r2SCAN+rVV10 predicts that polar orthorhombic HfO₂ (space group 29) with cation-site Ca at 3.12% and compensating O vacancies on 1.56% of the O sublattice ((111) growth plane, 0% biaxial strain, disorder represented by a single quasi-random Hf₃₁CaO₆₃ supercell) has a mean Born dynamical charge of Ca of 2.55 e, a mean Born dynamical charge of Hf of 5.17 e and a mean Born dynamical charge of O of -2.58 e.
r2SCAN+rVV10 predicts that t-phase ZrO₂ (P42/nmc) with 3.12% Ca (cation-site basis) and 1.56% compensating O vacancies (O-site basis) (in-plane lattice fixed to the polar phase's (111) plane at +1% biaxial strain, most stable orientation of this phase, one Zr₃₁CaO₆₃ special quasirandom structure) has a mean Born dynamical charge of Ca of 2.53 e, a mean Born dynamical charge of Zr of 5.40 e and a mean Born dynamical charge of O of -2.70 e.